Calculated properties

HSE06 run on 4H-carborundum, pair made of vanadium substituting for silicon and fluorine in an interstitial position, 4H polytype, charge +1, spin 1/2, on the quasi-cubic site of Si, about C1 symmetry, nucleus: C with 4 Si at 1.96 to 1.98 Å and 1 V at 2.14 Å, 2.14 Å from the atom with the most spin finished: ¹³C isotropic hyperfine parameter a_iso = -5.52 MHz, dipolar ¹³C hyperfine coupling constant T (A∥ = a_iso + 2T) = 3.84 MHz, Voronoi atomic spin population ρ = 0.033 electrons, local p-channel spin population (PAW-sphere projection) = 0.012 electrons